antifluorite Ir2P: theory against experiment

Density: experiment: 16.163 g/cm³ (x-ray) | calculated: DFT (PBE) 15.81 g/cm³; r2SCAN meta-GGA 16.16 g/cm³; DFT (PBEsol) 16.29 g/cm³